Simulation summary

formula & case & functional & remark & ²H C_Q [MHz] & electric field gradient asymmetry parameter \\
\hline
amorphous InGaZnO4 (a-InGaZnO4) & H atom (neighbours Ga at 1.61 Å (which has 3 O), Zn at 2.02 Å (2 O); nearest O at 2.74 and 2.76 Å) at an O vacancy holding one H (charge -1; as H on metal; the missing O was bonded to 1 Ga and 2 Zn; nearest metals Ga at 1.7 Å, Zn at 1.9 Å, Zn at 2.1 Å, Ga at 3.2 Å and Ga at 3.6 Å) & r2SCAN meta-GGA & such values missed their lab check, which had only other elements; a learned potential made the glass; it may ionize in a larger cell; metals trap two of the electrons, and in HSE06 such forms are almost never as stable as charge +1 & 0.061 & 0.16 \\